Relaxed structures from a DFT study of Sb substituting for Cu at the Σ9 (221)[1-10] symmetric tilt grain boundary in fcc Cu; one Sb atom per 0.39 nm² of boundary, pulled along its normal at 0 K with the lateral lattice held, 80-site bicrystal 5.1 Å across at its narrowest with boundaries 12 Å apart

They can include metastable forms, forms that only their symmetry keeps from distorting, and reference structures, such as a clean host or a free molecule. Many lattices were held, and may come from another functional. Learned potentials proposed many of the starting structures, and made any amorphous part.

A periodic cell (78 Cu and 2 Sb atoms), relaxed in RPBE with the lattice held, which leaves a tensile stress of 8.0 GPa along z:
80
Lattice="5.2044 0 0 2.6022 7.8066 0 0 0 27.3119" pbc="T T T"
Cu 2.591 0.806 0.617
Cu 5.194 0.777 0.626
Sb 2.585 5.539 1.192
Cu 3.903 2.949 1.342
Cu 1.276 2.952 1.34
Cu 5.191 5.129 2.018
Cu 3.912 7.382 2.701
Cu 6.474 7.381 2.704
Cu 2.59 1.719 3.27
Cu 5.196 1.722 3.273
Cu 1.295 3.877 3.954
Cu 3.893 3.873 3.954
Cu 5.196 6.049 4.58
Cu 2.595 6.062 4.638
Cu 1.293 0.424 5.229
Cu 3.899 0.429 5.224
Cu 2.598 2.591 5.856
Cu 5.197 2.588 5.869
Cu 3.899 4.763 6.507
Cu 6.5 4.761 6.491
Cu 5.2 6.938 7.143
Cu 2.598 6.94 7.158
Cu 1.3 1.303 7.784
Cu 3.898 1.301 7.795
Cu 2.598 3.466 8.424
Cu 5.204 3.47 8.42
Cu 6.504 5.638 9.01
Cu 3.903 5.653 9.07
Cu 2.604 0.019 9.699
Cu 5.202 0.015 9.7
Cu 1.302 2.174 10.374
Cu 3.907 2.176 10.377
Cu 2.626 4.319 10.945
Cu 5.187 4.319 10.947
Cu 3.909 6.575 11.642
Cu 2.594 0.954 12.308
Cu 5.222 0.951 12.31
Sb 6.515 6.173 12.439
Cu 1.304 3.124 13.022
Cu 3.907 3.097 13.032
Cu 2.636 7.241 14.539
Cu 5.167 7.25 14.533
Cu 3.901 4.891 15.026
Cu 6.505 4.904 15.007
Cu 2.603 2.631 15.357
Cu 5.201 2.636 15.365
Cu 1.297 0.604 16.413
Cu 3.902 0.599 16.42
Cu 2.601 6.161 16.958
Cu 5.2 6.16 16.952
Cu 3.9 3.911 17.479
Cu 6.505 3.912 17.466
Cu 2.598 1.802 18.273
Cu 5.204 1.804 18.273
Cu 3.9 7.403 18.911
Cu 6.502 7.4 18.905
Cu 2.598 5.211 19.473
Cu 5.2 5.209 19.467
Cu 3.897 3.049 20.141
Cu 1.299 3.051 20.146
Cu 2.599 0.854 20.807
Cu 5.198 0.852 20.801
Cu 3.899 6.504 21.49
Cu 6.5 6.502 21.484
Cu 2.597 4.31 22.045
Cu 5.199 4.307 22.039
Cu 1.294 2.098 22.672
Cu 3.899 2.1 22.672
Cu 5.199 7.802 23.48
Cu 7.799 7.8 23.491
Cu 3.899 5.548 24.003
Cu 6.497 5.548 23.995
Cu 2.595 3.299 24.526
Cu 5.2 3.294 24.535
Cu 1.297 1.267 25.596
Cu 3.894 1.274 25.605
Cu 2.594 6.804 25.948
Cu 5.198 6.816 25.929
Cu 3.932 4.447 26.417
Cu 6.464 4.459 26.409

A periodic cell (78 Cu and 2 Sb atoms), relaxed in RPBE with the lattice held, which leaves a tensile stress of 9.9 GPa along z:
80
Lattice="5.2044 0 0 2.6022 7.8066 0 0 0 28.0636" pbc="T T T"
Cu 2.59 0.806 0.626
Cu 5.192 0.764 0.651
Sb 2.583 5.511 1.147
Cu 1.276 2.947 1.432
Cu 3.899 2.943 1.433
Cu 5.189 5.091 2.204
Cu 3.902 7.338 2.79
Cu 6.481 7.337 2.792
Cu 2.588 1.688 3.37
Cu 5.194 1.696 3.366
Cu 1.292 3.84 4.119
Cu 3.889 3.836 4.118
Cu 5.193 6.032 4.731
Cu 2.593 6.041 4.795
Cu 1.289 0.417 5.357
Cu 3.897 0.42 5.351
Cu 2.595 2.579 6.03
Cu 5.193 2.575 6.045
Cu 3.895 4.754 6.7
Cu 6.496 4.752 6.682
Cu 2.595 6.95 7.331
Cu 5.195 6.948 7.313
Cu 1.295 1.322 7.967
Cu 3.893 1.318 7.982
Cu 2.591 3.477 8.662
Cu 5.2 3.48 8.656
Cu 6.498 5.662 9.218
Cu 3.897 5.67 9.285
Cu 2.599 0.061 9.893
Cu 5.197 0.057 9.893
Cu 1.295 2.2 10.645
Cu 3.902 2.21 10.643
Cu 2.611 4.364 11.224
Cu 5.19 4.364 11.227
Cu 3.904 6.613 11.808
Cu 2.591 0.955 12.576
Cu 5.213 0.951 12.579
Sb 6.511 6.194 12.865
Cu 1.299 3.132 13.368
Cu 3.901 3.088 13.395
Cu 2.615 7.301 15.022
Cu 5.175 7.313 15.013
Cu 6.497 4.935 15.437
Cu 3.893 4.918 15.508
Cu 2.595 2.649 15.751
Cu 5.196 2.656 15.765
Cu 1.293 0.655 16.919
Cu 3.896 0.657 16.938
Cu 5.197 6.184 17.443
Cu 2.596 6.184 17.452
Cu 6.502 3.916 17.927
Cu 3.896 3.915 17.967
Cu 2.593 1.822 18.829
Cu 5.202 1.825 18.828
Cu 3.899 7.408 19.438
Cu 6.499 7.405 19.433
Cu 2.597 5.213 20.007
Cu 5.199 5.21 19.998
Cu 1.298 3.062 20.716
Cu 3.897 3.059 20.709
Cu 2.6 0.847 21.363
Cu 5.199 0.844 21.356
Cu 3.9 6.506 22.082
Cu 6.501 6.502 22.074
Cu 2.599 4.308 22.641
Cu 5.2 4.305 22.637
Cu 1.294 2.081 23.243
Cu 3.904 2.083 23.241
Cu 5.203 7.801 24.114
Cu 7.801 7.8 24.155
Cu 3.902 5.528 24.633
Cu 6.503 5.527 24.624
Cu 2.601 3.243 25.135
Cu 5.204 3.247 25.154
Cu 1.3 1.25 26.32
Cu 3.901 1.259 26.337
Cu 2.601 6.774 26.64
Cu 5.205 6.792 26.569
Cu 3.925 4.393 27.061
Cu 6.484 4.405 27.05

A periodic cell (78 Cu and 2 Sb atoms), relaxed in RPBE with the lattice held, which leaves a tensile stress of 10.8 GPa along z:
80
Lattice="5.2044 0 0 2.6022 7.8066 0 0 0 28.8153" pbc="T T T"
Cu 2.592 0.807 0.616
Cu 5.193 0.731 0.695
Sb 2.584 5.403 1.134
Cu 1.288 2.872 1.639
Cu 3.897 2.868 1.639
Cu 5.192 5.032 2.372
Cu 3.898 7.28 2.872
Cu 6.495 7.28 2.879
Cu 5.199 1.631 3.545
Cu 2.593 1.615 3.557
Cu 1.297 3.797 4.292
Cu 3.895 3.795 4.29
Cu 2.599 6.017 4.946
Cu 5.2 6.011 4.873
Cu 1.294 0.385 5.535
Cu 3.903 0.387 5.527
Cu 2.601 2.56 6.213
Cu 5.199 2.556 6.23
Cu 3.901 4.752 6.881
Cu 6.501 4.75 6.862
Cu 2.601 6.946 7.531
Cu 5.202 6.945 7.514
Cu 1.302 1.335 8.161
Cu 3.899 1.331 8.18
Cu 2.597 3.504 8.867
Cu 5.206 3.506 8.859
Cu 6.503 5.681 9.448
Cu 3.903 5.686 9.52
Cu 2.605 0.097 10.103
Cu 5.204 0.095 10.101
Cu 1.301 2.26 10.849
Cu 3.907 2.275 10.837
Cu 2.607 4.417 11.515
Cu 5.204 4.417 11.519
Cu 3.91 6.666 12.021
Cu 2.602 1.024 12.757
Cu 5.212 1.021 12.756
Sb 6.519 6.298 13.253
Cu 1.305 3.161 13.697
Cu 3.906 3.088 13.776
Cu 2.593 7.246 15.58
Cu 5.184 7.26 15.566
Cu 6.491 4.921 15.877
Cu 3.886 4.893 16.043
Cu 2.587 2.623 16.126
Cu 5.196 2.633 16.155
Cu 1.289 0.683 17.437
Cu 3.89 0.695 17.463
Cu 2.589 6.173 17.988
Cu 5.196 6.175 17.975
Cu 1.294 3.874 18.368
Cu 3.892 3.898 18.503
Cu 2.587 1.82 19.395
Cu 5.201 1.823 19.391
Cu 3.897 7.402 19.978
Cu 6.497 7.4 19.972
Cu 5.199 5.2 20.538
Cu 2.595 5.207 20.554
Cu 1.295 3.065 21.288
Cu 3.895 3.062 21.276
Cu 2.598 0.84 21.921
Cu 5.198 0.838 21.909
Cu 6.5 6.504 22.648
Cu 3.896 6.511 22.665
Cu 2.598 4.31 23.226
Cu 5.198 4.309 23.22
Cu 1.292 2.08 23.803
Cu 3.906 2.083 23.801
Cu 2.6 0.008 24.7
Cu 5.199 0.033 24.84
Cu 3.899 5.536 25.222
Cu 6.506 5.536 25.212
Cu 2.603 3.202 25.735
Cu 5.205 3.214 25.761
Cu 1.298 1.269 27.057
Cu 3.906 1.28 27.082
Cu 5.209 6.815 27.157
Cu 2.604 6.786 27.326
Cu 3.91 4.449 27.628
Cu 6.503 4.461 27.618

A periodic cell (78 Cu and 2 Sb atoms), relaxed in RPBE with the lattice held, which leaves a tensile stress of 9.8 GPa along z:
80
Lattice="5.2044 0 0 2.6022 7.8066 0 0 0 29.567" pbc="T T T"
Cu 2.576 0.714 0.14
Cu 5.173 0.683 0.161
Sb 2.532 4.738 1.261
Cu 1.262 2.165 2.028
Cu 3.865 2.163 2.027
Cu 5.14 4.667 2.276
Cu 3.88 7.339 2.328
Cu 6.483 7.334 2.326
Cu 2.578 1.092 4.094
Cu 5.177 1.127 4.098
Cu 1.274 3.583 4.296
Cu 3.883 3.58 4.308
Cu 2.594 6.137 4.441
Cu 5.194 6.143 4.449
Cu 3.888 7.802 6.148
Cu 6.497 7.802 6.152
Cu 2.593 2.502 6.342
Cu 5.195 2.504 6.361
Cu 3.901 5.014 6.527
Cu 6.506 5.013 6.516
Cu 2.6 6.693 8.24
Cu 5.204 6.691 8.23
Cu 1.307 1.395 8.395
Cu 3.909 1.398 8.415
Cu 2.609 3.903 8.605
Cu 5.217 3.903 8.609
Cu 3.912 5.564 10.309
Cu 6.512 5.568 10.315
Cu 2.619 0.319 10.449
Cu 5.229 0.316 10.46
Cu 1.325 2.77 10.658
Cu 3.925 2.806 10.662
Cu 2.622 4.371 12.428
Cu 5.224 4.367 12.425
Cu 3.962 7.043 12.481
Cu 2.638 1.736 12.73
Cu 5.24 1.734 12.729
Sb 6.57 6.962 13.496
Cu 1.33 3.215 14.592
Cu 3.928 3.181 14.619
Cu 2.588 7.068 16.134
Cu 5.236 7.069 16.139
Cu 3.911 4.864 16.691
Cu 6.515 4.853 16.672
Cu 2.612 2.659 17.053
Cu 5.217 2.659 17.058
Cu 1.309 0.552 17.981
Cu 3.912 0.574 18.01
Cu 2.611 6.152 18.618
Cu 5.212 6.151 18.616
Cu 1.31 3.919 19.174
Cu 3.91 3.916 19.188
Cu 2.605 1.779 19.9
Cu 5.217 1.778 19.903
Cu 3.911 7.403 20.579
Cu 6.512 7.404 20.572
Cu 2.61 5.21 21.168
Cu 5.208 5.209 21.162
Cu 1.307 3.039 21.822
Cu 3.907 3.035 21.823
Cu 2.607 0.865 22.504
Cu 5.208 0.861 22.506
Cu 3.909 6.496 23.162
Cu 6.507 6.495 23.155
Cu 5.205 4.303 23.747
Cu 2.605 4.303 23.753
Cu 1.298 2.122 24.425
Cu 3.909 2.122 24.428
Cu 2.602 7.785 25.147
Cu 5.206 7.789 25.135
Cu 3.904 5.556 25.709
Cu 6.504 5.555 25.707
Cu 2.602 3.328 26.316
Cu 5.204 3.35 26.345
Cu 1.295 1.24 27.261
Cu 3.901 1.241 27.267
Cu 5.205 6.844 27.633
Cu 2.601 6.854 27.651
Cu 3.881 4.639 28.187
Cu 6.527 4.64 28.193

A periodic cell (78 Cu and 2 Sb atoms), relaxed in RPBE with the lattice held, which leaves a tensile stress of 9.1 GPa along z:
80
Lattice="5.2044 0 0 2.6022 7.8066 0 0 0 29.1912" pbc="T T T"
Cu 2.569 0.737 0.131
Cu 5.167 0.72 0.148
Sb 2.539 4.776 1.275
Cu 1.255 2.183 1.981
Cu 3.862 2.186 1.979
Cu 5.146 4.674 2.205
Cu 3.875 7.351 2.278
Cu 6.475 7.352 2.277
Cu 2.57 1.099 4.026
Cu 5.17 1.137 4.033
Cu 1.269 3.594 4.225
Cu 3.878 3.593 4.235
Cu 2.584 6.139 4.367
Cu 5.184 6.145 4.379
Cu 3.878 7.8 6.063
Cu 6.486 7.802 6.067
Cu 2.585 2.502 6.259
Cu 5.186 2.505 6.279
Cu 3.889 5.012 6.445
Cu 6.495 5.011 6.435
Cu 2.587 6.685 8.144
Cu 5.192 6.685 8.134
Cu 1.295 1.384 8.3
Cu 3.896 1.388 8.32
Cu 2.595 3.894 8.512
Cu 5.204 3.896 8.516
Cu 3.897 5.552 10.2
Cu 6.498 5.557 10.211
Cu 2.603 0.297 10.345
Cu 5.212 0.296 10.354
Cu 1.31 2.752 10.547
Cu 3.91 2.79 10.554
Cu 2.607 4.346 12.302
Cu 5.208 4.346 12.301
Cu 3.938 7.023 12.373
Cu 2.619 1.705 12.6
Cu 5.226 1.706 12.598
Sb 6.544 6.916 13.302
Cu 1.315 3.172 14.429
Cu 3.913 3.155 14.445
Cu 2.591 7.068 15.872
Cu 5.226 7.07 15.872
Cu 3.907 4.87 16.448
Cu 6.511 4.862 16.431
Cu 2.606 2.665 16.836
Cu 5.212 2.666 16.841
Cu 1.304 0.545 17.716
Cu 3.907 0.566 17.744
Cu 2.606 6.155 18.358
Cu 5.207 6.155 18.354
Cu 3.904 3.923 18.933
Cu 6.508 3.928 18.923
Cu 2.599 1.78 19.622
Cu 5.21 1.78 19.625
Cu 3.904 7.405 20.306
Cu 6.505 7.406 20.3
Cu 2.602 5.213 20.895
Cu 5.201 5.211 20.889
Cu 1.3 3.037 21.543
Cu 3.9 3.032 21.544
Cu 2.6 0.865 22.221
Cu 5.2 0.86 22.222
Cu 3.901 6.493 22.875
Cu 6.5 6.491 22.869
Cu 2.597 4.298 23.465
Cu 5.197 4.299 23.459
Cu 1.29 2.118 24.139
Cu 3.902 2.118 24.143
Cu 2.594 7.776 24.841
Cu 5.198 7.781 24.831
Cu 3.896 5.549 25.411
Cu 6.496 5.548 25.407
Cu 2.593 3.33 26.021
Cu 5.195 3.351 26.049
Cu 1.287 1.231 26.926
Cu 3.892 1.231 26.929
Cu 2.592 6.841 27.333
Cu 5.196 6.833 27.317
Cu 3.876 4.634 27.894
Cu 6.511 4.636 27.893

A periodic cell (78 Cu and 2 Sb atoms), relaxed in RPBE with the lattice held, which leaves a tensile stress of 8.7 GPa along z:
80
Lattice="5.2044 0 0 2.6022 7.8066 0 0 0 29.0033" pbc="T T T"
Cu 5.179 0.742 0.138
Cu 2.581 0.751 0.128
Sb 2.554 4.817 1.285
Cu 1.266 2.204 1.952
Cu 3.876 2.206 1.95
Cu 5.159 4.686 2.164
Cu 3.886 7.365 2.249
Cu 6.486 7.367 2.248
Cu 2.581 1.112 3.986
Cu 5.182 1.151 3.995
Cu 1.281 3.609 4.186
Cu 3.889 3.608 4.194
Cu 2.594 6.147 4.327
Cu 5.194 6.152 4.341
Cu 1.286 -0.001 6.014
Cu 3.895 0.001 6.018
Cu 2.595 2.508 6.213
Cu 5.196 2.512 6.233
Cu 3.899 5.015 6.401
Cu 6.505 5.015 6.391
Cu 2.597 6.686 8.088
Cu 5.203 6.686 8.079
Cu 1.305 1.382 8.247
Cu 3.906 1.387 8.266
Cu 2.605 3.894 8.462
Cu 5.214 3.895 8.465
Cu 3.908 5.55 10.14
Cu 6.509 5.554 10.154
Cu 2.613 0.287 10.286
Cu 5.221 0.287 10.294
Cu 1.319 2.744 10.485
Cu 3.92 2.783 10.494
Cu 2.618 4.334 12.232
Cu 5.217 4.336 12.231
Cu 3.945 7.017 12.316
Cu 2.625 1.689 12.529
Cu 5.235 1.691 12.527
Sb 6.55 6.887 13.192
Cu 1.323 3.152 14.342
Cu 3.921 3.144 14.353
Cu 2.599 7.068 15.737
Cu 5.227 7.069 15.735
Cu 3.911 4.872 16.324
Cu 6.515 4.865 16.308
Cu 2.61 2.668 16.728
Cu 5.216 2.668 16.73
Cu 1.308 0.542 17.581
Cu 3.911 0.561 17.608
Cu 2.61 6.157 18.225
Cu 5.211 6.156 18.221
Cu 3.907 3.926 18.806
Cu 6.512 3.931 18.797
Cu 2.602 1.779 19.482
Cu 5.213 1.779 19.486
Cu 3.908 7.405 20.168
Cu 6.508 7.406 20.162
Cu 2.605 5.213 20.759
Cu 5.204 5.212 20.753
Cu 1.303 3.035 21.403
Cu 3.902 3.03 21.404
Cu 2.603 0.865 22.078
Cu 5.203 0.86 22.08
Cu 3.903 6.491 22.731
Cu 6.502 6.49 22.726
Cu 2.599 4.296 23.32
Cu 5.2 4.297 23.315
Cu 1.292 2.116 23.995
Cu 3.903 2.116 23.999
Cu 2.596 7.772 24.687
Cu 5.2 7.777 24.679
Cu 3.897 5.546 25.262
Cu 6.498 5.545 25.258
Cu 2.594 3.333 25.873
Cu 5.197 3.353 25.9
Cu 1.289 1.227 26.753
Cu 3.894 1.227 26.757
Cu 2.592 6.836 27.175
Cu 5.196 6.829 27.16
Cu 3.88 4.631 27.746
Cu 6.508 4.633 27.744
